{"formula": "amorphous In-Ga-Zn oxide (In:Ga:Zn = 1:3:6)", "case": "18 O atoms (those within 4 Å of the defect) at an O vacancy holding two H (charge 0; as two H on metals; the missing O was bonded to 1 Ga and 3 Zn; nearest metals Ga at 1.6 Å, Zn at 2.1 Å, Zn at 2.2 Å, Zn at 2.7 Å and Zn at 3.4 Å)", "xc": "DFT-r2SCAN", "remark": "not checked against measurements; a learned potential made the glass", "mean initial-state O 1s binding-energy shift (relative to the same atoms without the defect) [eV]": -0.07}
{"formula": "amorphous indium gallium zinc oxide with an atomic ratio of In:Ga:Zn = 2:1:2", "case": "12 O atoms (those within 4 Å of the defect) at an O vacancy (charge +2; the missing O was bonded to 2 In, 1 Ga and 1 Zn; nearest metals Ga at 1.6 Å, Zn at 1.9 Å, In at 2.5 Å, In at 2.7 Å and In at 3.3 Å)", "xc": "DFT-r2SCAN", "remark": "not checked against measurements; a learned potential made the glass; includes a lasting rearrangement of the glass; without the cell's charged background, about 0.2 eV higher per unit of positive charge", "mean initial-state O 1s binding-energy shift (relative to the same atoms without the defect) [eV]": 0.22}
{"formula": "amorphous indium gallium zinc oxide with an atomic ratio of In:Ga:Zn = 1:1:4", "case": "10 O atoms (those within 4 Å of the defect) at an O vacancy holding one H (charge -1; as H on metal; the missing O was bonded to 2 Ga and 2 Zn; nearest metals Zn at 1.3 Å, Ga at 1.9 Å, Ga at 2.4 Å, Zn at 2.5 Å and Zn at 2.9 Å)", "xc": "DFT-r2SCAN", "remark": "not checked against measurements; a learned potential made the glass; metals trap two of the electrons, and in HSE06 such forms are almost never as stable as charge +1; without the cell's charged background, about 0.2 eV higher per unit of positive charge", "mean initial-state O 1s binding-energy shift (relative to the same atoms without the defect) [eV]": -0.03}
{"formula": "amorphous In-Ga-O with In:Ga = 1:5", "case": "12 O atoms (those within 4 Å of the defect) at interstitial H (charge -1; as H on metal; nearest metals Ga at 1.5 Å, In at 2.2 Å, Ga at 2.7 Å, Ga at 3.1 Å and Ga at 3.2 Å)", "xc": "DFT-r2SCAN", "remark": "not checked against measurements; a learned potential made the glass; usually not the lowest form at this charge; without the cell's charged background, about 0.2 eV higher per unit of positive charge", "mean initial-state O 1s binding-energy shift (relative to the same atoms without the defect) [eV]": -0.17}
{"formula": "amorphous indium gallium zinc oxide with an atomic ratio of In:Ga:Zn = 10:1:1", "case": "20 non-hydroxyl O atoms (those within 4 Å of the defect) at an O vacancy holding two H (charge +2; as one H on metal and a hydroxyl; the missing O was bonded to 3 In and 1 Ga; nearest metals Ga at 1.8 Å, In at 2.2 Å, In at 2.5 Å, In at 2.8 Å and In at 3.6 Å)", "xc": "DFT-r2SCAN", "remark": "not checked against measurements; a learned potential made the glass; includes a lasting rearrangement of the glass; without the cell's charged background, about 0.2 eV higher per unit of positive charge", "mean initial-state O 1s binding-energy shift (relative to the same atoms without the defect) [eV]": 0.07}
{"formula": "amorphous indium gallium zinc oxide with an atomic ratio of In:Ga:Zn = 3:1:1", "case": "12 O atoms (those within 4 Å of the defect) at interstitial H (charge -1; as H on metal; nearest metals In at 1.9 Å, In at 2.2 Å, Ga at 2.8 Å, Zn at 2.9 Å and In at 2.9 Å)", "xc": "DFT-r2SCAN", "remark": "not checked against measurements; a learned potential made the glass; usually not the lowest form at this charge; without the cell's charged background, about 0.2 eV higher per unit of positive charge", "mean initial-state O 1s binding-energy shift (relative to the same atoms without the defect) [eV]": -0.20}
{"formula": "amorphous In-Ga-O with In:Ga = 1:1", "case": "19 O atoms (those within 4 Å of the defect) at an O vacancy with one H 3.2 Å away (charge -1; as H on metal; the missing O was bonded to 1 In and 2 Ga; the metals nearest to the vacant site are In at 1.7 Å, Ga at 1.7 Å, Ga at 2.2 Å, Ga at 2.6 Å and Ga at 3.5 Å)", "xc": "DFT-r2SCAN", "remark": "not checked against measurements; a learned potential made the glass; metals trap two of the electrons, and in HSE06 such forms are almost never as stable as charge +1; includes a lasting rearrangement of the glass; without the cell's charged background, about 0.2 eV higher per unit of positive charge", "mean initial-state O 1s binding-energy shift (relative to the same atoms without the defect) [eV]": -0.08}
{"formula": "amorphous In-Zn-O with In:Zn = 1:3", "case": "17 O atoms (those within 4 Å of the defect) at an O vacancy with one H 2.1 Å away (charge -1; as H on metal; the missing O was bonded to 2 In and 2 Zn; the metals nearest to the vacant site are Zn at 1.7 Å, In at 2.0 Å, Zn at 2.3 Å, In at 2.6 Å and Zn at 2.6 Å)", "xc": "DFT-r2SCAN", "remark": "not checked against measurements; a learned potential made the glass; it may ionize in a larger cell; metals trap two of the electrons, and in HSE06 such forms are almost never as stable as charge +1; without the cell's charged background, about 0.2 eV higher per unit of positive charge", "mean initial-state O 1s binding-energy shift (relative to the same atoms without the defect) [eV]": -0.09}
{"formula": "amorphous Ga-Zn-O with Ga:Zn = 1:5", "case": "12 O atoms (those within 4 Å of the defect) at an O vacancy holding one H (charge +1; as H on metal; the missing O was bonded to 2 Ga and 1 Zn; nearest metals Ga at 1.9 Å, Ga at 2.0 Å, Zn at 2.6 Å, Zn at 3.0 Å and Zn at 3.4 Å)", "xc": "DFT-r2SCAN", "remark": "not checked against measurements; a learned potential made the glass; without the cell's charged background, about 0.2 eV higher per unit of positive charge", "mean initial-state O 1s binding-energy shift (relative to the same atoms without the defect) [eV]": 0.26}
{"formula": "amorphous Ga-Zn-O with Ga:Zn = 1:2", "case": "12 O atoms (those within 4 Å of the defect) at an O vacancy (charge 0; the missing O was bonded to 2 Ga and 1 Zn; nearest metals Zn at 1.5 Å, Ga at 1.9 Å, Ga at 2.4 Å, Ga at 2.9 Å and Zn at 3.2 Å)", "xc": "DFT-r2SCAN", "remark": "not checked against measurements; a learned potential made the glass; includes a lasting rearrangement of the glass", "mean initial-state O 1s binding-energy shift (relative to the same atoms without the defect) [eV]": -0.07}
{"formula": "amorphous In-Ga-Zn oxide (In:Ga:Zn = 2:1:3)", "case": "11 O atoms (those within 4 Å of the defect) at an O vacancy (charge 0; the missing O was bonded to 3 In and 1 Zn; nearest metals In at 1.9 Å, Zn at 2.3 Å, In at 2.4 Å, In at 2.5 Å and Zn at 2.8 Å)", "xc": "DFT-r2SCAN", "remark": "not checked against measurements; a learned potential made the glass; it may ionize in a larger cell", "mean initial-state O 1s binding-energy shift (relative to the same atoms without the defect) [eV]": 0.13}
{"formula": "amorphous In-Ga-Zn oxide (In:Ga:Zn = 2:3:1)", "case": "12 O atoms (those within 4 Å of the defect) at an O vacancy holding one H (charge +1; as H on metal; the missing O was bonded to 1 In and 2 Ga; nearest metals Ga at 1.8 Å, In at 2.2 Å, Ga at 2.5 Å, Ga at 3.4 Å and Ga at 3.8 Å)", "xc": "DFT-r2SCAN", "remark": "not checked against measurements; a learned potential made the glass; without the cell's charged background, about 0.2 eV higher per unit of positive charge", "mean initial-state O 1s binding-energy shift (relative to the same atoms without the defect) [eV]": -0.09}
{"formula": "amorphous Ga-Zn-O with Ga:Zn = 5:1", "case": "15 non-hydroxyl O atoms (those within 4 Å of the defect) at two interstitial H from a split H2 (charge 0; as one H on metal and a hydroxyl; the metals nearest to either H are Ga at 1.6 Å, Ga at 2.4 Å, Ga at 2.5 Å, Zn at 2.8 Å and Ga at 3.0 Å)", "xc": "DFT-r2SCAN", "remark": "not checked against measurements; a learned potential made the glass", "mean initial-state O 1s binding-energy shift (relative to the same atoms without the defect) [eV]": -0.06}
{"formula": "bilayer of a-Al₂O₃ on top of a-In₃GaZn₂O₈", "case": "model's 2 O atoms bonded to two Al and one Zn in the amorphous Al2O3 in a stack", "xc": "PBEsol on HSE06 geometries", "remark": "atoms' shifts narrowly missed their lab check; one small model of the interface", "mean initial-state O 1s binding-energy shift (relative to the mean line inside the amorphous Al2O3) [eV]": 0.15, "lowest initial-state O 1s binding-energy shift (relative to the mean line inside the amorphous Al2O3) [eV]": -0.12, "highest initial-state O 1s binding-energy shift (relative to the mean line inside the amorphous Al2O3) [eV]": 0.43}
{"formula": "amorphous In-Zn oxide (In:Zn = 1:2)", "case": "17 O atoms (those within 4 Å of the defect) at an O vacancy with one H 2.6 Å away (charge -1; as H on metal; the missing O was bonded to 2 In and 1 Zn; the metals nearest to the vacant site are Zn at 1.7 Å, In at 1.7 Å, In at 1.9 Å, In at 3.2 Å and Zn at 3.7 Å)", "xc": "DFT-r2SCAN", "remark": "not checked against measurements; a learned potential made the glass; metals trap two of the electrons, and in HSE06 such forms are almost never as stable as charge +1; without the cell's charged background, about 0.2 eV higher per unit of positive charge", "mean initial-state O 1s binding-energy shift (relative to the same atoms without the defect) [eV]": -0.04}
{"formula": "amorphous indium gallium zinc oxide with an atomic ratio of In:Ga:Zn = 5:1:6", "case": "13 O atoms (those within 4 Å of the defect) at an O vacancy (charge 0; the missing O was bonded to 3 In; nearest metals In at 1.5 Å, In at 2.2 Å, In at 2.6 Å, In at 3.5 Å and Zn at 3.5 Å)", "xc": "DFT-r2SCAN", "remark": "not checked against measurements; a learned potential made the glass; includes a lasting rearrangement of the glass", "mean initial-state O 1s binding-energy shift (relative to the same atoms without the defect) [eV]": 0.09}
{"formula": "amorphous indium gallium zinc oxide with an atomic ratio of In:Ga:Zn = 1:2:1", "case": "14 non-hydroxyl O atoms (those within 4 Å of the defect) at interstitial H (charge +1; as a hydroxyl; nearest metals Ga at 2.4 Å, Ga at 2.5 Å, In at 2.6 Å, Ga at 2.7 Å and In at 3.0 Å)", "xc": "DFT-r2SCAN", "remark": "not checked against measurements; a learned potential made the glass; without the cell's charged background, about 0.2 eV higher per unit of positive charge", "mean initial-state O 1s binding-energy shift (relative to the same atoms without the defect) [eV]": 0.10}
{"formula": "amorphous In-Ga-O with In:Ga = 2:1", "case": "11 O atoms (those within 4 Å of the defect) at an O vacancy holding one H (charge +1; as H on metal; the missing O was bonded to 4 In; nearest metals In at 2.2 Å, In at 2.2 Å, In at 2.5 Å, In at 2.6 Å and Ga at 3.6 Å)", "xc": "DFT-r2SCAN", "remark": "not checked against measurements; a learned potential made the glass; without the cell's charged background, about 0.2 eV higher per unit of positive charge", "mean initial-state O 1s binding-energy shift (relative to the same atoms without the defect) [eV]": 0.14}
{"formula": "amorphous In-Zn oxide (In:Zn = 2:1)", "case": "12 O atoms (those within 4 Å of the defect) at interstitial H (charge -1; as H on metal; nearest metals In at 1.8 Å, In at 2.0 Å, Zn at 2.9 Å, Zn at 3.1 Å and In at 3.4 Å)", "xc": "DFT-r2SCAN", "remark": "not checked against measurements; a learned potential made the glass; usually not the lowest form at this charge; without the cell's charged background, about 0.2 eV higher per unit of positive charge", "mean initial-state O 1s binding-energy shift (relative to the same atoms without the defect) [eV]": -0.07}
{"formula": "amorphous indium gallium zinc oxide with an atomic ratio of In:Ga:Zn = 3:1:2", "case": "14 O atoms (those within 4 Å of the defect) at an O vacancy (charge 0; the missing O was bonded to 1 In and 2 Zn; nearest metals Zn at 1.7 Å, Zn at 1.8 Å, In at 1.8 Å, In at 3.2 Å and Ga at 3.5 Å)", "xc": "DFT-r2SCAN", "remark": "not checked against measurements; a learned potential made the glass", "mean initial-state O 1s binding-energy shift (relative to the same atoms without the defect) [eV]": 0.02}
{"formula": "amorphous indium gallium zinc oxide with an atomic ratio of In:Ga:Zn = 1:4:1", "case": "13 O atoms (those within 4 Å of the defect) at interstitial H (charge -1; as H on metal; nearest metals Ga at 1.6 Å, Ga at 1.8 Å, Zn at 2.8 Å, Ga at 3.1 Å and In at 3.2 Å)", "xc": "DFT-r2SCAN", "remark": "not checked against measurements; a learned potential made the glass; usually not the lowest form at this charge; without the cell's charged background, about 0.2 eV higher per unit of positive charge", "mean initial-state O 1s binding-energy shift (relative to the same atoms without the defect) [eV]": -0.13}
{"formula": "amorphous indium gallium zinc oxide with an atomic ratio of In:Ga:Zn = 4:1:1", "case": "11 non-hydroxyl O atoms (those within 4 Å of the defect) at interstitial H (charge -1; as a hydroxyl; nearest metals In at 2.5 Å, In at 2.7 Å, In at 2.8 Å, In at 3.2 Å and In at 3.3 Å)", "xc": "DFT-r2SCAN", "remark": "not checked against measurements; a learned potential made the glass; metals trap two of the electrons, and in HSE06 such forms are almost never as stable as charge +1; includes a lasting rearrangement of the glass; without the cell's charged background, about 0.2 eV higher per unit of positive charge", "mean initial-state O 1s binding-energy shift (relative to the same atoms without the defect) [eV]": 0.02}
{"formula": "amorphous In-Zn oxide (In:Zn = 5:1)", "case": "13 O atoms (those within 4 Å of the defect) at interstitial H (charge -1; as H on metal; nearest metals In at 1.9 Å, In at 1.9 Å, In at 3.2 Å, In at 3.2 Å and In at 3.5 Å)", "xc": "DFT-r2SCAN", "remark": "not checked against measurements; a learned potential made the glass; usually not the lowest form at this charge; includes a lasting rearrangement of the glass; without the cell's charged background, about 0.2 eV higher per unit of positive charge", "mean initial-state O 1s binding-energy shift (relative to the same atoms without the defect) [eV]": 0.04}
{"formula": "amorphous In₂O₃", "case": "12 non-hydroxyl O atoms (those within 4 Å of the defect) at interstitial H (charge -1; as a hydroxyl; nearest metals In at 2.3 Å, In at 2.6 Å, In at 2.7 Å, In at 2.9 Å and In at 3.0 Å)", "xc": "DFT-r2SCAN", "remark": "not checked against measurements; a learned potential made the glass; metals trap two of the electrons, and in HSE06 such forms are almost never as stable as charge +1; includes a lasting rearrangement of the glass; without the cell's charged background, about 0.2 eV higher per unit of positive charge", "mean initial-state O 1s binding-energy shift (relative to the same atoms without the defect) [eV]": -0.01}